Calculated properties

GGA-PBEsol run on LiZrRhSn (F-43m) finished: volume per atom = 16 Å3/atom
rVV10 run on monoclinic Hf₂TiS₄Se₂ (Cm) finished: lowest zone-centre optic mode frequency (negative when imaginary) = 53.30 cm⁻¹
WC run on orthorhombic ordered KNa₀.₅Li₀.₅S₀.₅Se₀.₅ (Pmm2), (100) biaxial strain, ε∥ = +1%, ε⊥ = 0 finished: computed minimum vertical band gap = 2.445 eV
SCAN0 run on triclinic MgSb₄O₈ (P1̄), constrained to the MgBi₄O₈ lattice finished: computed minimum vertical band gap = 3.636 eV
HISS run on rhombohedral Y₂ZnFe₃ (R3̄m) finished: electronic DOS in a window of about ±0.2 eV centered on the Fermi energy = 0.485 states/eV per atom, electron spin polarization in an energy window around EF = 7.63 %, largest atomic spin magnetic moment = 3.153 Bohr magnetons
GGA-PBEsol run on Ba2Sr2Mg4SiGe3 (I4mm) finished: enthalpy of formation = -0.5 eV per atom
r2SCAN+D3(BJ) run on trigonal TiSnS₄ (P3m1), biaxial ε∥ = -1%, (0001) plane finished: E_strain = 2.364 meV atom⁻¹, average in-plane stress (tensile positive) = -1.807 GPa
GGA-PBEsol run on orthorhombic ordered Cs₂AuSb₀.₅P₀.₅ (Amm2) (remark: doubtful) finished: ⟨ε∞⟩ = 7.410, orientationally averaged refractive index in the long-wavelength limit = 2.722
WC run on trigonal CaMgZn₂Al₂ (P3̄m1) finished: enthalpy of formation = -0.2 eV per atom
HSE06 hybrid DFT run on monoclinic CuAg₃In₂ (P2/m) finished: computed band gap Eg = 0.0 eV
r2SCAN meta-GGA run on lonsdaleite-type Sn, biaxial ε∥ = -1%, (0001) plane finished: ε⊥ (normal to the (0001) plane) = 0.436 %
EAM (force field) run on CoNi2Cu (R-3m) (remark: without LO-TO splitting) finished: highest-frequency Γ mode without LO–TO splitting = 312 cm⁻¹
MACE-MPA-0 (machine-learned potential) run on hexagonal LaPdSi (P6̄m2) finished: lowest zone-centre optic mode frequency (negative when imaginary) = 94.47 cm⁻¹
PBEsol+SOC run on Ca4P2IBr (P2/m) finished: enthalpy of formation = -1.6 eV per atom
GGA-PBEsol run on Hg4STe3 (P3m1) finished: lowest zone-centre optic mode frequency (negative when imaginary) = 16.31 cm⁻¹
SCAN run on Pd3Al (I4/mmm) (remark: doubtful: it includes the strain energy of another functional's geometry) finished: enthalpy of formation = -0.7 eV per atom
GGA-PBEsol run on tetragonal NdInO (P4/nmm) finished: net magnetization = 1.1 μB/atom
HSE06 hybrid DFT run on trigonal BaNiZnCl₆ (P312) finished: volume per atom = 26 Å3/atom
HSE03 run on tetragonal Co₃Cu (I4/mmm) finished: electronic DOS in a window of about ±0.2 eV centered on the Fermi energy = 0.462 states/eV per atom, electron spin polarization in an energy window around EF = -53.32 %, largest atomic spin magnetic moment = 2.138 Bohr magnetons
HISS run on cubic RhGa (Pm3̄m), constrained to the CoGa lattice (remark: without LO-TO splitting) finished: highest-frequency Γ mode without LO–TO splitting = 294 cm⁻¹
GGA-PBEsol run on Sc5AlN6 (Pmmm) finished: lowest zone-centre optic mode frequency (negative when imaginary) = 78.79 cm⁻¹
r2SCAN meta-GGA run on orthorhombic HfNi₅ (Cmmm) finished: lowest zone-centre optic mode frequency (negative when imaginary) = 129.0 cm⁻¹
GGA-PBEsol run on monoclinic FrAlS₂ (C2/c) finished: computed minimum vertical band gap = 3.157 eV
r2SCAN meta-GGA run on trigonal Ti₂CN₄ (P3̄m1) finished: Debye temperature from elastic wave velocities = 429.7 K
optPBE-vdW run on monoclinic RbSnInBr₄Cl₂ (C2) finished: enthalpy of formation = -1.4 eV per atom
HSE06+BSE run on monoclinic LuInTa₂O₈ (Cm) (remark: doubtful) finished: binding energy of the lowest zero-momentum exciton = 1.268 eV, lowest dipole-allowed exciton energy = 4.996 eV, refractive index at 589 nm including excitonic effects = 2.017
GGA-PBEsol run on Ir2CuZn (P4mm), -0.75% uniaxial strain along [100] (remark: without LO-TO splitting) finished: highest-frequency Γ mode without LO–TO splitting = 229 cm⁻¹
GGA-PBEsol run on orthorhombic MoIrAl (Imma) (remark: without LO-TO splitting) finished: highest-frequency Γ mode without LO–TO splitting = 377 cm⁻¹
rVV10 run on monoclinic SnClI (C2/m) (remark: doubtful: it relaxed to a cell whose proportions differ from the given one's by over 8%) finished: maximum phonon frequency at Γ (simulation cell) = 187.8 cm⁻¹
vdW-DF2 run on NaSc2BiO6 (R3), at 8 GPa finished: volume per atom = 13 Å3/atom
GGA-PBEsol run on cubic Fe₃PdO (Pm3̄m) finished: elastic stiffness c44 = 80.81 GPa, largest atomic spin magnetic moment = 2.416 Bohr magnetons, Voigt-Reuss-Hill Poisson ratio ν_VRH = 0.321, longitudinal acoustic velocity (polycrystalline average) = 6.041 km/s, polycrystalline shear wave velocity = 3.105 km/s, Debye temperature from elastic wave velocities = 463.9 K
GGA-PBEsol run on Sn2GePb5 (Pm), +1.5% biaxial strain in the (001) plane (remark: without LO-TO splitting) finished: highest-frequency Γ mode without LO–TO splitting = 166 cm⁻¹